Computed values

Calculations on CaAs (P-62m) (+1% uniaxial strain along [0001]) with mBEEF yield a calculated lowest direct bandgap of 1.253 eV.
Calculations on trigonal TiLi$_2$I$_6$ (#162) with HSE06+D3 yield a ρ$_{calc}$ of 4.540 g/cc, a mean nearest-neighbour (NN) spacing of 2.784 Å, a cell length a of 7.098 Å, a c of 6.901 Å and a ⟨d⟩ from the I site to its 3 NNs of 2.864 Å.
With DFT-HSE06, we obtain for monoclinic PtNiMg$_4$S$_8$ (#12) (+1.6% uniaxial strain along [100], other dimensions held) a calculated band gap E$_g$ of 0.00 eV.
With DFT-r2SCAN, we obtain for tetragonal Ni$_3$Pt$_4$Ru (#139) a ΔH$_f$ of -0.05 eV atom⁻¹.
With DFT-r2SCAN, we obtain for Ru2NiAl2 (I4mm) (+2.4% uniaxial strain along [001], other dimensions held) a mean nearest-neighbour (NN) spacing of 2.555 Å, a minimum distance from Ni to its nearest neighbors of 2.517 Å and a longest Ni–X distance (X = first-shell neighbor) of 3.099 Å.
Calculations on rhombohedral PbB$_2$HfO$_6$ (#148) with DFT-r2SCAN yield an atomic volume of 12.2 Å^3/atom.
Calculations on tetragonal Ga$_2$Co$_2$Ir$_2$MnHf (#115) with PET-OMat-S (machine-learned potential) (remark: without LO-TO splitting) yield a highest optical phonon frequency at Γ of 246 cm-1.
Calculations on cubic Ir$_2$Ta (#227) with DFT-PBEsol yield a mean density of states in a window of roughly ±0.2 eV centred on E$_F$ of 1.177 states/eV per atom, a Hill shear modulus of 142.2 GPa, an E$_{VRH}$ of 371.9 GPa, a C11 of 462.0 GPa, a C12 of 252.2 GPa and a C44 of 174.3 GPa.
Calculations on NbMoCo3Al3 (Pmm2) with PBEsol+DMFT yield a calculated band gap E$_g$ of 0.00 eV.
With DFT-PBEsol, we obtain for monoclinic Ni$_3$Pd$_3$Fe$_2$ (#6) (+1.5% biaxial strain in the (001) plane) a longest Fe–X distance (X = first-shell neighbor) of 2.723 Å and a strain component in the direction normal to (001) of -1.056 %.
With r²SCAN+rVV10, we obtain for trigonal Mo$_2$HfSe$_2$Te$_4$ (#156) (on the lattice of TiMo2Se2Te4) a mean density of states in a window of roughly ±0.2 eV centred on E$_F$ of 0.189 states/eV per atom.
Calculations on orthorhombic Ag$_2$MgGeTe$_4$ (#42) with DFT-HSE06 yield an atomic volume of 32.1 Å^3/atom.